When a (110)-oriented AgCu$_5$ surface [#38] (4.4 Å film) is calculated with hybrid DFT (HSE06), the DOS near E$_F$ (about ±0.2 eV) is 0.219 states/eV per atom.
We ran TASK on substitutional Ir on the Bi site in tetradymite-type Bi$_2$Te$_2$Se (1 in 14) and found that its calculated largest spacing between adjacent energy levels near the Fermi level is 0.889 eV and its calculated energy gap between occupied and unoccupied states is 0.889 eV. In experiments on Bi2Te2Se (R-3m), the band gap is 0.3 eV (n-type).
When substitutional Au on the Pt site (9-fold site) in HfPt$_2$NiSi$_4$ [#6] (1 in 8) is calculated with HSE03, the DOS near E$_F$ (about ±0.4 eV) is 0.285 states/eV per atom.
We ran DFT (r2SCAN) on substitutional Nb on the Mo site (site 3 of 5) in W$_3$Mo$_5$ [#25] (1 in 20) and found that its DOS near E$_F$ (about ±0.4 eV) is 0.504 states/eV per atom.
When a neutral Al-on-Ga antisite (site 2 of 3) in Ga$_2$AlSb$_3$ [#25] (24-atom cell, from the pure elements) is calculated with hybrid DFT (HSE06) (remark: doubtful: it includes the strain energy of another functional's geometry), the formation energy is -0.1 eV.
We ran MACE-MPA-0+D3(BJ) (machine-learned potential) on Al$_4$NP$_3$ [#160] and found that its c$_{44}$ is 37.61 GPa, its ν$_H$ is 0.330, its empirically predicted hardness H$_V$ is 6.170 GPa, its longitudinal sound velocity v$_l$ (polycrystalline) is 7.973 km s⁻¹, its polycrystalline transverse sound velocity is 4.019 km s⁻¹ and its Debye temperature derived from elastic moduli is 515.5 K.
When a neutral Rh vacancy (site 1 of 3) in Rh5Pt2 [I4/mmm] (35-atom cell, Rh-rich) is calculated with PET-OMat-S (machine-learned potential), the formation energy is 1.8 eV.
When substitutional S on the B site (10-fold site) in Mo$_5$B$_3$ [#69] (1 in 12) is calculated with DFT (r2SCAN), the substitution energy E$_{sub}$ is 0.9 eV.
When a (100)-oriented CaNiSiGe$_2$ surface [#107] (6.3 Å film) is calculated with DFT-PBEsol (remark: doubtful), the DOS near E$_F$ (about ±0.2 eV) is 0.495 states/eV per atom.
We ran optPBE-vdW on ZrTi$_2$N$_3$ [#164] and found that its DOS near E$_F$ (about ±0.4 eV) is 0.398 states/eV per atom.
When a neutral Nb-on-Pt antisite in NbCo$_2$Pt [#123] (32-atom cell, from the pure elements) is calculated with DFT (r2SCAN), the formation energy is 1.9 eV.
When the neutral B vacancy (site 3 of 3) in Ta$_3$W$_3$B$_4$ [#5] (30-atom cell) is calculated with hybrid DFT (HSE06), the DOS near E$_F$ (about ±0.4 eV) is 0.240 states/eV per atom.
We ran DFT (LDA) on Ge substituting for In in Sc2InSe [R-3m] (1 in 7) and found that its DOS near E$_F$ (about ±0.4 eV) is 0.483 states/eV per atom.
When Sc$_4$RhPd$_2$Au [#166] is calculated with BEEF-vdW, the calculated band gap is 0.0 eV.
When a neutral F vacancy (site 4 of 6) in AuSb2F12 [P-1] (30-atom cell) is calculated with DFT (LDA) (remark: doubtful: the average over energy may be far from the value at the Fermi level itself, and can even change the other way), the DOS near E$_F$ (about ±0.4 eV) is 0.228 states/eV per atom.
We ran hybrid DFT (HSE06) on substitutional Se on the O site (site 1 of 4) in HfVSi$_2$O$_7$ [#5] (1 in 21) and found that its calculated largest spacing between adjacent energy levels near the Fermi level is 3.091 eV, its calculated energy gap between occupied and unoccupied states is 3.091 eV, its total magnetization of the cell is 9 μ_B and its largest local magnetic moment (spin contribution) is 2.674 μ_B.
When HfTi$_2$SiC$_4$ [#156] is calculated with DFT (r2SCAN), the calculated largest spacing between adjacent energy levels near the Fermi level is 0.922 eV and the calculated energy gap between occupied and unoccupied states is 0.922 eV.
When MgZnS$_2$ [#8] is calculated with DFT (r2SCAN), the cell volume per atom is 21 Å3/atom.
When α-TeVO$_4$ [#14] is calculated with BEEF-vdW, the largest local magnetic moment (spin contribution) is 0.992 μ_B.
When the (100) surface of Cd2Zn3Se5 [I-4m2] (4.1 Å film) is calculated with DFT-PBEsol, the CBM depth below vacuum is 3.6 eV.
When substitutional Sb on the Ge site (next to 3 Ge and 1 Si) in SiGe [#36] (1 in 18) is calculated with DFT-PBEsol, the calculated energy gap between occupied and unoccupied states is 0.000 eV and the calculated largest spacing between adjacent energy levels near the Fermi level is 0.218 eV. Experiment gives Si0.5Ge0.5 (alloy, amorphous) an optical gap of 1.43 eV (film, hydrogenated a-Si,Ge:H, about 50 at.% Ge, magnetron sputtered, Tauc plot).
We ran r2SCAN+SOC on substitutional Hg on the Zn site (next to 4 Hf, 4 Y and 3 Zn) in Y$_2$Hf$_3$Zn$_2$ [#160] (1 in 8) and found that its DOS near E$_F$ (about ±0.4 eV) is 0.667 states/eV per atom.
When the (100) surface of SrCo2GeP [I4mm] (7.5 Å film) is calculated with r2SCAN+rVV10, the DOS near E$_F$ (about ±0.2 eV) is 0.644 states/eV per atom.
We ran PET-OMAD-S (machine-learned potential) on the neutral Cu vacancy in LaCuAuGe$_2$ [#119] (25-atom cell, from the pure elements) and found that its formation energy is 0.4 eV.
When a (110)-oriented film of Sc$_4$RhGa$_3$ (about 9 Å thick) is calculated with DFT (r2SCAN), the vacuum work function is 3.9 eV.
When a (10$\bar{1}$0)-oriented Ag$_3$Sn surface [#194] (10.3 Å film) is calculated with DFT-PBEsol (remark: doubtful), the vacuum work function is 4.4 eV.
We ran DFT-PBEsol on substitutional P on the C site (site 3 of 3) in Ta$_3$Mo$_5$C$_4$N$_4$ [#8] (1 in 8) and found that its DOS near E$_F$ (about ±0.4 eV) is 0.320 states/eV per atom.
When Ag$_2$GeS$_2$Se [#36] is calculated with hybrid DFT (HSE06), the cell volume per atom is 24 Å3/atom.
We ran PET-MAD-S 1.6 (machine-learned potential) on a (010)-oriented CuIn$_3$ surface [#11] (3.9 Å film) (remark: doubtful) and found that its surface energy is 0.8 J/m2.
When substitutional Mg on the Bi site in Bi$_2$OS$_2$ [#72] (1 in 12) is calculated with optB88-vdW (remark: doubtful: the cell isn't fully relaxed), the substitution energy E$_{sub}$ is -1.5 eV.
We ran hybrid DFT (HSE06) on a (101)-oriented Nb$_4$WSi$_3$ surface [#140] (9.0 Å film) (remark: doubtful: it includes the strain energy of another functional's geometry) and found that its surface energy is 2.5 J/m2.
We ran DFT (r2SCAN) on the neutral Ti vacancy in TiCrCo$_2$ [#123] (32-atom cell, from the pure elements) (remark: doubtful) and found that its formation energy is 4.6 eV.